First-principles data

Crystal & Symmetry & Case & Theory & Remark & Result \\
\hline
Al2 Cu1 & I4/mcm, tetragonal & C16 structure, uniaxial tension along [110], all other stress components relaxed & RPBE & past the first instability in r2SCAN & true stress at 17.5% elongation 10.1 GPa \\
Cu & Fm$\bar{3}$m, cubic & ordered alloy with zirconium at a site fraction x = 1/16 on the copper sublattice, neutral Fmmm Cu$_{15}$Zr cell, [110] uniaxial tensile loading, all other stresses relaxed to zero & r2SCAN meta-GGA & - & true stress at 7.5% elongation 3.36 GPa; true stress at 10% elongation 1.59 GPa \\